First-principles data

r2SCAN+rVV10 gives Sc6OsTe2 (scandium osmium telluride) [#189] a bulk elastic modulus of 77 GPa. DFT (r2SCAN) predicts that Cu6WO12 (copper tungsten oxide) [#148] has a bulk elastic modulus of 80 GPa. DFT (r2SCAN) predicts that ordered Hg0.5Zn0.5TiO3 [#146] has a bulk elastic modulus of 165 GPa. DFT (r2SCAN) predicts that platinous sulfide [#180] has a bulk elastic modulus of 155 GPa. r2SCAN+U predicts that CuZnVO4 (copper zinc vanadium oxide) [#148] has a bulk elastic modulus of 106 GPa. r2SCAN+U gives CoPt2RhO5 (cobalt platinum rhodium oxide) [#44] a bulk elastic modulus of 200 GPa. r2SCAN+rVV10 gives CaCd3O4 (calcium cadmium oxide) [#221] a bulk elastic modulus of 144 GPa. r2SCAN+rVV10 gives Pb3MgSe2S2 [#139] a bulk elastic modulus of 59 GPa. DFT (PBEsol) gives dithorium tricarbide [#220] a bulk elastic modulus of 159 GPa. r2SCAN+rVV10 gives RbGaSnTe4 (rubidium gallium tin telluride) [#125] a bulk elastic modulus of 14 GPa. DFT (r2SCAN) gives Al3BS6 [#31] a bulk elastic modulus of 28 GPa. DFT (r2SCAN) predicts that Al2CTe [#122] has a bulk elastic modulus of 96 GPa.